DFT results

SnGeN2 (Ima2) by PBEsol => hole effective mass (harmonic mean over directions) 0.575 m_0
MgO (Fm-3m) by r2SCAN+rVV10 => hole effective mass (harmonic mean over directions) 0.891 m_0
ordered Cd$_{0.5}$Zn$_{0.5}$S (P3m1, #156), (0001)-plane biaxial strain: +4.5%, cell clamped out of plane by PBEsol => hole effective mass (harmonic mean over directions) 0.363 m_0
strontium cerate (P3m1, #156), -1% biaxial strain parallel to (0001) by PBEsol+U (remark: doubtful) => hole effective mass (harmonic mean over directions) 3.471 m_0
Mg4HfSiO8 (C2/m), +2% uniaxial strain along [010], other dimensions held by PBE (remark: doubtful) => hole effective mass (harmonic mean over directions) 3.985 m_0
TiSi$_{2}$O$_{6}$ (C222, #21) by PBE => hole effective mass (harmonic mean over directions) 2.061 m_0
zinc-blende aluminum arsenide, (110)-plane biaxial strain: +1.6%, cell clamped out of plane by r2SCAN => hole effective mass (harmonic mean over directions) 0.258 m_0, elastic strain energy 6.498 meV atom⁻¹, mean in-plane normal stress in the tension-positive convention 2.809 GPa
SnGeSi$_{2}$O$_{8}$ (Pmmm, #47) by PBE => hole effective mass (harmonic mean over directions) 1.438 m_0